First-principles data

(0001)-oriented W₃Re surface [R3̄m], 5.4 Å thick film by GGA-PBEsol -> density of states within about 0.2 eV of the Fermi level 0.843 states/eV per atom
Zr2CO [P4/mmm], (110) surface, 6.9 Å film by GGA-PBE -> density of states within about 0.2 eV of the Fermi level 0.388 states/eV per atom
(112̄0)-oriented TiP-type hafnium monophosphide surface, 5.4 Å thick film by r²SCAN -> density of states within about 0.2 eV of the Fermi level 0.377 states/eV per atom
(010)-oriented MnP-type chromium(III) phosphide surface [Pnma], 7.5 Å thick film by GGA-PBE (remark: doubtful) -> density of states within about 0.2 eV of the Fermi level 1.037 states/eV per atom
(100)-oriented ZrPtSi₂ surface [Pmn2₁], 4.1 Å thick film by BLYP -> density of states within about 0.2 eV of the Fermi level 0.492 states/eV per atom
MoSeTe [Pmn2₁], isolated sheet, 1 layer thick by DFT-LDA -> density of states within about 0.2 eV of the Fermi level 0.237 states/eV per atom
PtSTe [P3m1], (11-20) surface, 9.6 Å film by r²SCAN (remark: doubtful) -> density of states within about 0.2 eV of the Fermi level 0.273 states/eV per atom
rock-salt columbium carbide [Fm3̄m] by r²SCAN -> density of states within about 0.2 eV of the Fermi level 0.353 states/eV per atom, mean Fermi velocity 8.472 10⁵ m/s
ZrSnS₂Se₂ [P2/m], isolated sheet, 1 layer thick by GGA-PBEsol (remark: doubtful) -> density of states within about 0.2 eV of the Fermi level 0.162 states/eV per atom
(110)-oriented B2 PdCu surface, 8.5 Å thick film by DFT-LDA (remark: doubtful) -> density of states within about 0.2 eV of the Fermi level 0.656 states/eV per atom
(110)-oriented TiVGe₂Si₂ surface [F222], 10.3 Å thick film by GGA-PBEsol -> density of states within about 0.2 eV of the Fermi level 0.672 states/eV per atom
Pt2Ni3Cu, (001) film, about 12 Å thick ({101} on the underlying tetragonal axes), with Ir for the outermost Ni by RPBE -> density of states within about 0.2 eV of the Fermi level 1.332 states/eV per atom, spin polarisation near the Fermi level -23.55 %, largest spin moment on one atom 0.584 μB
NiAl [R-3m], (11-20) surface, 6.8 Å film by GGA-PBE -> density of states within about 0.2 eV of the Fermi level 0.671 states/eV per atom
HfZrTiN3 [P3m1], (11-20) surface, 6.3 Å film by GGA-PBEsol -> density of states within about 0.2 eV of the Fermi level 0.474 states/eV per atom
(001)-oriented rock-salt indium mononitride surface, 18.6 Å thick film by GGA-PBEsol -> density of states within about 0.2 eV of the Fermi level 0.151 states/eV per atom
(100)-oriented RhCuAl₄ surface [I422], 12.0 Å thick film by revPBE -> density of states within about 0.2 eV of the Fermi level 0.432 states/eV per atom
(100)-oriented B31 nickel monosilicide surface, 10.2 Å thick film by vdW-DF-cx -> density of states within about 0.2 eV of the Fermi level 0.431 states/eV per atom
NbW [Cmmm] by GGA-PBE -> density of states within about 0.2 eV of the Fermi level 0.586 states/eV per atom, mean Fermi velocity 7.819 10⁵ m/s
AuCuSnBi [P3m1], (11-20) surface, 8.9 Å film by GGA-PBE -> density of states within about 0.2 eV of the Fermi level 0.467 states/eV per atom
(010)-oriented Hf₃ZrCN surface [Amm2], 3.8 Å thick film by r²SCAN -> density of states within about 0.2 eV of the Fermi level 0.903 states/eV per atom
TaS2 [R-3m], sheet, 3 layers by DFT-LDA -> density of states within about 0.2 eV of the Fermi level 0.494 states/eV per atom
(001)-oriented indium metal surface [Im3̄m], 17.1 Å thick film by r²SCAN -> density of states within about 0.2 eV of the Fermi level 0.453 states/eV per atom
rhombohedral Sb [R-3m], (0001) surface, 7.4 Å film by DFT-LDA (remark: doubtful: the k-mesh, or the interpolation on it, may be too coarse) -> density of states within about 0.2 eV of the Fermi level 0.111 states/eV per atom
Hf₃S₂Se₂Te₂ [C2/m], isolated sheet, 2 ML by rev-vdW-DF2 (remark: doubtful) -> density of states within about 0.2 eV of the Fermi level 0.149 states/eV per atom
CsCl-type HfRu by GGA-PBEsol -> density of states within about 0.2 eV of the Fermi level 0.224 states/eV per atom
(100)-oriented NiPdSi₂ surface [Pmn2₁], 6.8 Å thick film by AM05 -> density of states within about 0.2 eV of the Fermi level 0.380 states/eV per atom
(110)-oriented BaMg₂Tl surface [Fm3̄m], 10.8 Å thick film by r²SCAN (remark: doubtful) -> density of states within about 0.2 eV of the Fermi level 0.608 states/eV per atom
PdTe2 [P-3m1], (10-10) surface, 10.6 Å film by r²SCAN (remark: doubtful) -> density of states within about 0.2 eV of the Fermi level 0.280 states/eV per atom
(010)-oriented ordered W₀.₇₅Mo₀.₂₅ surface [Cmmm], 4.5 Å thick film by r²SCAN -> density of states within about 0.2 eV of the Fermi level 0.860 states/eV per atom
(111)-oriented L12 MgAg₃ surface, 4.7 Å thick film by r2SCAN+D4 -> density of states within about 0.2 eV of the Fermi level 0.334 states/eV per atom
VMoPt₄ [C2/m] by GGA-PBE -> density of states within about 0.2 eV of the Fermi level 0.648 states/eV per atom
(100)-oriented Co₃NiCu₂ surface [C2/m], 6.2 Å thick film by GGA-PBE -> density of states within about 0.2 eV of the Fermi level 1.289 states/eV per atom, spin polarisation near the Fermi level -80.66 %, largest spin moment on one atom 1.823 μB